We ran HISS on a N substitutional on O (NO) in o-HfO2 (space group Pca21) (O site type: 3 × Hf at mean 2.10 Å, spin polarization 1 μB at q = +2 and 0 μB at q = +1, metastable minimum used for q = +2) (remark: such barriers missed their lab check, and real ones can be far lower) and found that its classical electron capture barrier at charge +2 from the configuration coordinate diagram is 2.35 eV, its ΔEb for e⁻ capture (Marcus), initial charge state +2 is 1.86 eV, its classical hole capture barrier at charge +1 from the configuration coordinate diagram is 0.08 eV and its Marcus barrier for hole capture in charge state +1 is 0.06 eV.